DFT results

According to PBEsol on rescaled r2SCAN geometries, O at a vacancy trap on the N sublattice of ZrN [Fm$\bar{3}$m] (O neighboring 6 Zr, incl. N vacancy formation, μ_O from H$_2$O with H$_2$ as product, μ_N from pure N) (remark: not checked against measurements) has a solution energy E$_{sol}$ excluding zero-point energy of 1.25 eV and an energy of solution corrected for zero-point vibrations using r2SCAN frequencies of 1.02 eV.
According to r2SCAN meta-GGA, a Ge dopant on a Si site in WSi$_2$ [I4/mmm] (chemical potentials bounded by the elemental phases or spontaneous vacancy formation, competing compounds not considered) (remark: not checked against measurements; may not be converged with the cell's size) has a solution energy of Ge under W-rich conditions, relative to bulk Ge of 0.34 eV and a solution energy of Ge under Si-rich conditions, relative to bulk Ge of 0.80 eV.
At the RPBE on r2SCAN geometries level, Ir on Al's site in Ti2AlN [P63/mmc] (remark: not checked against measurements) shows a defect formation energy of dissolved Ir, chemical potentials fixed by bulk Ir and bulk Al of -0.25 eV.
According to r2SCAN meta-GGA, an Os dopant on a N site in HfN [Fm$\bar{3}$m] (remark: not checked against measurements) has a solution energy of Os relative to bulk Os and N$_2$ of 8.38 eV.
According to optB86b-vdW on r2SCAN geometries, an Ag dopant on a Ru site in RuSi [Pm$\bar{3}$m] (chemical potentials bounded by the elemental phases or spontaneous vacancy formation, competing compounds not considered) (remark: not checked against measurements; may not be converged with the cell's size) has a solution energy of Ag under Ru-rich conditions, relative to bulk Ag of 3.08 eV and a solution energy of Ag under Si-rich conditions, relative to bulk Ag of 2.48 eV.
At the optB86b-vdW on r2SCAN geometries level, a Si dopant on a C site in Ta$_2$AlC [P6$_3$/mmc] (remark: not checked against measurements) shows a solution energy of Si relative to bulk Si and diamond of 3.96 eV.
At the optB86b-vdW on r2SCAN geometries level, an Al interstitial in TiSi$_2$ [Cmcm] (remark: not checked against measurements; it pushes an atom of Si off its site) shows an E$_{sol}$(Al) vs. bulk Al of 4.12 eV.
At the RPBE on r2SCAN geometries level, a Bi dopant on a Zr site in ZrC [Fm$\bar{3}$m] (chemical potentials bounded by the elemental phases or spontaneous vacancy formation, competing compounds not considered) (remark: not checked against measurements) shows a solution energy of Bi under Zr-rich conditions, relative to bulk Bi of 6.60 eV and a solution energy of Bi under C-rich conditions, relative to bulk Bi of 5.72 eV.
According to RPBE on r2SCAN geometries, a K dopant on a Ni site in Ni$_2$Si [Pnma] (most favorable crystallographically distinct site) (remark: not checked against measurements) has a defect formation energy of dissolved K, chemical potentials fixed by bulk K and bulk Ni of 6.11 eV.
At the r2SCAN+rVV10 on rescaled r2SCAN geometries level, Cl at a vacancy trap on the V sublattice of V$_2$AlC [P6$_3$/mmc] (Cl adjacent to 3 V, after one lattice Al hops into the V vacancy, counting the cost of creating the vacancy, HCl as Cl source with H$_2$ evolved, pure V as sink for the removed atom) (remark: not checked against measurements) shows a solution energy E$_{sol}$ excluding zero-point energy of 4.30 eV and an energy of solution corrected for zero-point vibrations using r2SCAN frequencies of 4.30 eV.
According to RPBE on r2SCAN geometries, an Ag dopant on a Nb site in NbN [P$\bar{6}$m2] (remark: not checked against measurements) has a defect formation energy of dissolved Ag, chemical potentials fixed by bulk Ag and bulk Nb of 4.77 eV.
According to optB86b-vdW on r2SCAN geometries, Ni on N's site in TaN [P-62m] (remark: not checked against measurements; may not be converged with the cell's size) has a solution energy of Ni relative to bulk Ni and N$_2$ of 6.27 eV.
According to RPBE on r2SCAN geometries, a Cd dopant on an Al site in ScAl [Pm$\bar{3}$m] (chemical potentials bounded by the elemental phases or spontaneous vacancy formation, competing compounds not considered) (remark: not checked against measurements) has a solution energy of Cd under Sc-rich conditions, relative to bulk Cd of -0.50 eV and a solution energy of Cd under Al-rich conditions, relative to bulk Cd of 0.37 eV.
According to RPBE on r2SCAN geometries, a Sb dopant on a Nb site in NbC [Fm$\bar{3}$m] (remark: not checked against measurements; the ideal crystal is unstable in this method) has a defect formation energy of dissolved Sb, chemical potentials fixed by bulk Sb and bulk Nb of 5.86 eV.
According to RPBE on r2SCAN geometries, a substitutional Sb atom in Cu [Fm$\bar{3}$m] (remark: not checked against measurements) has an E$_{sol}$(Sb) vs. bulk Sb of 0.75 eV.
At the optB86b-vdW on r2SCAN geometries level, a Ru dopant on a Si site in Pd$_2$Si [P$\bar{6}$2m] (most favorable crystallographically distinct site, rich conditions limited only by the pure elements or spontaneous vacancies, no other intermetallics or compounds included) (remark: not checked against measurements) shows a solution energy of Ru under Pd-rich conditions, relative to bulk Ru of 1.67 eV and a solution energy of Ru under Si-rich conditions, relative to bulk Ru of 3.69 eV.
According to RPBE on rescaled r2SCAN geometries, interstitial Ar in Ru2Al3 [I4/mmm] (most stable site, Ar next to 2 Al and 4 Ru, host Al displaced off the lattice sites, Ar taken from Ar gas) (remark: not checked against measurements; the small cell strains the interstitial, raising its energy) has a solution energy E$_{sol}$ excluding zero-point energy of 11.07 eV and an energy of solution corrected for zero-point vibrations using r2SCAN frequencies of 11.12 eV.
At the optB86b-vdW on r2SCAN geometries level, an Ag dopant on a N site in V$_2$N [P$\bar{3}$1m] (most favorable crystallographically distinct site) (remark: not checked against measurements) shows a solution energy of Ag relative to bulk Ag and N$_2$ of 8.83 eV.
According to r2SCAN+rVV10, one triplet O2 molecule in amorphous TiSi2O6 (at one cell's lowest site, centred 3.2 Å from the nearest atom of the undisturbed glass, closest contact O to Ti 2.95 Å) (remark: not checked against measurements; a learned potential made the glass; bonds of the glass change; the search can miss sites where the gas takes an electron or reacts) has an incorporation energy relative to the isolated gas species (negative if bound) of -0.34 eV and a ΔZPE of dissolution of 0.02 eV.
At the r2SCAN meta-GGA level, P at a vacancy trap on the Al sublattice of CoAl [Pm$\bar{3}$m] (P with 8 Co and 6 Al neighbors, including Al vacancy formation, chemical potentials from gaseous P2 for P and the pure element for Al) (remark: not checked against measurements; run without spin, though r2SCAN would give the crystal moments) shows a solution energy E$_{sol}$ excluding zero-point energy of 0.14 eV and a ZPE-corrected solution energy of 0.17 eV.
According to r2SCAN on r2SCAN+rVV10 geometries, one triplet O2 molecule in a-HfAl$_2$O$_5$ (energetically preferred site in one glass model, centered 2.04 Å from the nearest atom of the unperturbed network, closest approach O–O at 2.21 Å) (remark: not checked against measurements; a learned potential made the glass; bonds of the glass change; the search can miss sites where the gas takes an electron or reacts; the gas is partly an ion, which semilocal DFT favours; some of the gas's spin passes to the glass) has an incorporation energy relative to the isolated gas species (negative if bound) of 1.88 eV.
According to r2SCAN meta-GGA, an extra Ni atom in amorphous GeS2 (charge 0, mean over cells' lowest sites) (remark: not checked against measurements; a learned potential made the glass; the guest binds to a flaw of the glass in some cells; the glass settled further in some cells) has a solution energy with bulk nickel as the reference state of -0.27 eV and a solution energy relative to a free Ni atom of -4.87 eV.
At the r2SCAN meta-GGA level, an Ag interstitial in TiSi [Pnma] (remark: not checked against measurements; it pushes an atom of Si off its site) shows an E$_{sol}$(Ag) vs. bulk Ag of 5.32 eV.
According to optB86b-vdW on r2SCAN geometries, a Ga dopant on a Ru site in RuAl [Pm$\bar{3}$m] (chemical potentials bounded by the elemental phases or spontaneous vacancy formation, competing compounds not considered) (remark: not checked against measurements) has a solution energy of Ga under Ru-rich conditions, relative to bulk Ga of 0.45 eV and a solution energy of Ga under Al-rich conditions, relative to bulk Ga of -0.81 eV.